r2SCAN+rVV10 run on α-cristobalite SiO2(101) at a hydroxyl coverage of 4.9 nm⁻² (one OH per silanol Si), reaction O-Si(SiCl3)Cl2* + H2O + NH3 → O-Si(SiCl3)Cl(OH)* + NH3·HCl (co-reactant's ligand exchange; following O-H* + Si2Cl6 → O-Si(SiCl3)Cl2* + HCl; the grafted Si is bonded to one O of the surface; SiCl3 = trichlorosilyl), 1.63 nm² cell finished: transition-state Hirshfeld charge of the reacting chlorine atom = -0.08 e, transition-state Hirshfeld charge of the reacting oxygen atom = -0.22 e, transition-state Hirshfeld charge of the reacting hydrogen atom = 0.10 e, transition-state Hirshfeld charge of the reacting nitrogen atom = -0.20 e